According to HSE06 hybrid DFT, the (11-20) surface of Cs2TcF6 [P-3m1] (12.4 Å film) has a calculated band-gap energy of 0.0 eV. According to DFT (PBEsol), Sr2Pd3GaGe4 [C222] has a lattice parameter a of 6.070 Å, a unit-cell edge length b of 6.083 Å and a lattice constant c of 10.56 Å. According to HSE06 hybrid DFT, BiMgCs [P4/nmm] has a calculated minimum vertical band gap of 1.236 eV. According to r2SCAN meta-GGA, the In3AuCo (11-20) surface [P3m1] (4.5-Å-thick slab) has an electron work function of 4.3 eV. At the DFT-LDA level, In3Y3Se5S [Cm] (remark: doubtful) shows a conduction-band effective mass of 0.41 m_0. At the DFT (PBEsol) level, Pd2Pt7 [P-31m] shows an elastic constant C33 of 391.6 GPa, an elastic constant C44 of 58.96 GPa, an isotropic Poisson ratio (VRH) of 0.382, a longitudinal sound velocity vl (polycrystalline) of 4.319 km s⁻¹, a polycrystalline transverse sound velocity of 1.890 km s⁻¹ and a Debye characteristic temperature from elastic data of 258.2 K. At the rMS-RPBEl level, neutral interstitial oxygen (O_i) in Au2Pt [P-3m1] (supercell size: 27 atoms) shows a near-Fermi-level density of states (DOS, window half-width ≈ 0.4 eV) of 0.444 states/eV per atom. According to DFT (PBEsol), the RuNbTa2 (110) surface [Fm-3m] (11.3-Å-thick slab) has an electron work function of 4.5 eV.